DFT results

Within DFT (r2SCAN), Pt₃PdCo₂ in P4/mmm is found to have a permittivity at 633 nm (ε1) of -15 and a permittivity at 633 nm (ε2) of 25.

Within r2SCAN+U+rVV10 shifted to the HSE06 gap, MnNa₆Br₆Cl₂ in Fm3̄m is found to have a refractive index at long wavelengths of 1.70, an electronic permittivity of 2.90, a refractive index at 589 nm of 1.73, a Abbe number of 36, an onset of direct absorption at 1 per μm of 5.53 eV and a calculated onset above band gap of 0.62 eV.

Within r2SCAN+U, TiInF₆ in P1̄ is found to have a hole mass (at 16° from b) of 11 m_e and a hole mass (at 23° from [10−1]) of 25 m_e.

Sr3LaRh8 in R3m was studied in DFT (r2SCAN), where its reflectance (450 nm) equals 47 %, its reflectance (550 nm) equals 66 %, its reflectance (633 nm) equals 71 % and its reflectance (650 nm) equals 71 %.

TiIrGa in P-62m was studied in DFT (r2SCAN), where its states at Fermi level with spin-orbit coupling equals 0.14 per eV per atom.

SrAgRb₂Cl₅ in Cmc2₁ was studied in r2SCAN + spin-orbit coupling, where its valence spin splitting equals 31 meV, its valence spin splitting coefficient α equals 0.39 eV Å and its conduction spin splitting equals 0.00 meV.

Within DFT (r2SCAN), AuPt₂Sr₂ in Immm is found to have a states at Fermi level with spin-orbit coupling of 0.34 per eV per atom.

Within r2SCAN+rVV10, In₂ZnCl₂F₂ in C2/m is found to have a field gradient Vzz (Zn) of -1.30 ×10²¹ V/m², a field gradient's asymmetry (Zn) of 0.33, a quadrupole coupling size (Zn) of 3.83 MHz, a highest NQR line (Zn) of 1.13 MHz, a field gradient Vzz (In) of -5.75 ×10²¹ V/m² and a field gradient's asymmetry (In) of 0.17.